First-principles data

| formula | space group | method | result |
|---|---|---|---|
| C$_8$H$_8$N$_2$S | P-1 | r²SCAN+rVV10 | C 2p PDOS per atom integrated over occupied states 2.8; centroid of the occupied C 2p PDOS (E$_{VBM}$ = 0) -4.96 eV; H 1s PDOS per atom integrated over occupied states 0.7; centroid of the occupied H 1s PDOS (E$_{VBM}$ = 0) -5.38 eV; N 2p PDOS per atom integrated over occupied states 3.5; centroid of the occupied N 2p PDOS (E$_{VBM}$ = 0) -3.83 eV |
| Yb2ScNbO6 | Fm-3m | r²SCAN+SOC | r2SCAN gap with SOC 0.00 eV |
| RhFe$_3$As$_8$ | P2/m | DFT-r2SCAN | volume magnetization μ$_{0M}$ 0.022 T; spin polarization P at the Fermi energy -10 % |
| Zr$_2$CO | C2/c | DFT-r2SCAN | ε″ (interband, 0.5 eV) 49; ε″ (interband, 0.75 eV) 37; ε″ (interband, 1 eV) 34; ε″ (interband, 1.25 eV) 25; ε″ (interband, 1.5 eV) 22; ε″ (interband, 2 eV) 9.0 |
| UCdF$_6$ | Fm-3m | DFT-HSE06 | calculated E$_{gap}$ 3.52 eV |
| ScFeNiP2 | I-4m2 | DFT-r2SCAN | principal component of the electric field gradient at the nickel site -0.28 ×10²¹ V/m²; EFG asymmetry (Ni) 0.00; Ni quadrupolar coupling constant C$_Q$ (absolute value) 1.11 MHz; highest ν$_{NQR}$(Ni) 0.556 MHz; principal component of the electric field gradient at the phosphorus site 4.49 ×10²¹ V/m²; EFG asymmetry (P) 0.44 |
| ZnNiLa | C2/m | DFT-r2SCAN | C$_{44}$ 28.8 GPa; C$_{55}$ 16.2 GPa; C$_{66}$ 42.1 GPa; C$_{15}$ 3.7 GPa; C$_{25}$ 2.7 GPa; C$_{35}$ -16.6 GPa |
| Re$_2$AgRbO$_8$ | C2/m | DFT-r2SCAN | calculated minimum vertical gap between the valence and conduction bands 3.02 eV; calculated SOC-corrected band gap 2.93 eV |
| Co$_2$Tb$_3$Ge$_3$ | Cmcm | DFT-r2SCAN | maximum atomic-sphere spin moment excluding 4f moments 1.33 Bohr magnetons; ΔE (lowest non-altermagnetic order minus lowest altermagnetic order) -45 meV per magnetic atom |
| Fe$_2$YbGe$_2$ | I4/mmm | DFT-r2SCAN | average volume of ytterbium atoms by Bader partitioning 15.4 Å3; average volume of iron atoms by Bader partitioning 13.6 Å3; average volume of germanium atoms by Bader partitioning 20.1 Å3 |
| AgMg$_4$Ba | Pmma | DFT-r2SCAN | principal component of the electric field gradient at the barium site 3.52 ×10²¹ V/m²; EFG asymmetry (Ba) 0.78; Ba quadrupolar coupling constant C$_Q$ (absolute value) 20.1 MHz; highest ν$_{NQR}$(Ba) 11.0 MHz; principal component of the electric field gradient at the silver site 3.77 ×10²¹ V/m²; EFG asymmetry (Ag) 0.33 |
| Nb2Mn21C6 | Fm-3m | DFT-r2SCAN | mean atomic volume 10.9 Å³ per atom |
| Zr2FeNiSb2 | I-42d | DFT-r2SCAN | principal component of the electric field gradient at the nickel site -0.43 ×10²¹ V/m²; EFG asymmetry (Ni) 0.00; Ni quadrupolar coupling constant C$_Q$ (absolute value) 1.67 MHz; highest ν$_{NQR}$(Ni) 0.834 MHz; principal component of the electric field gradient at the antimony site -4.88 ×10²¹ V/m²; EFG asymmetry (Sb) 0.84 |
| FeCaSi$_2$O$_6$ hedenbergite | - | r²SCAN+U shifted to the HSE06 gap | direct absorption onset at α = 1 μm⁻¹ 3.68 eV; calculated absorption onset relative to the band gap 0.06 eV; direct absorption onset at α = 10 μm⁻¹ 6.51 eV; direct absorption coefficient at 589 nm 0.00 per μm; η$_{max}$ of an ideal 0.5 μm thick solar cell (direct transitions only) 0.4 % |
| Cs2PbI2Br2 | I4/mmm | r²SCAN+rVV10 | calculated minimum vertical gap between the valence and conduction bands 2.37 eV; calculated SOC-corrected band gap 1.52 eV |
| Ni$_6$CaP$_4$ | P-6m2 | DFT-r2SCAN | ρλ along the worst axis 16.1 ×10⁻¹⁶ Ω m² |